| compound | space group | case | functional | result |
|---|---|---|---|---|
| LaYAl2O6 | I-42m | - | DFT-PBE | volume 10.8 Å³/atom |
| PbBrI | P3m1 | +1.6% biaxial strain in (0001), no Poisson relaxation | r²SCANh | theoretical smallest direct gap 3.324 eV |
| Sc4BN5 | C2/m | - | PET-MAD-S 1.6 (machine-learned potential) | volume 10.4 Å³/atom |
| SnLa2SrO6 | P2_1/c | under 1.5 GPa | HSE06@PBE | theoretical band gap 3.49 eV |